Computed values

We ran revTPSS on SnSi2O6 (space group C2) and found that its computed minimum direct energy gap is 3.771 eV.